Computed values

cryolite-type Na<sub>3</sub>GaF<sub>6</sub> by DFT (r2SCAN) => mean Bader effective charge Q<sub>B</sub> of Na 0.91 e, mean Bader effective charge Q<sub>B</sub> of Ga 2.19 e, mean Bader effective charge Q<sub>B</sub> of F -0.82 e
LaCu7Zn5 (Imm2) by DFT (r2SCAN) => mean Bader effective charge Q<sub>B</sub> of La 1.49 e, mean Bader effective charge Q<sub>B</sub> of Cu -0.18 e, mean Bader effective charge Q<sub>B</sub> of Zn -0.05 e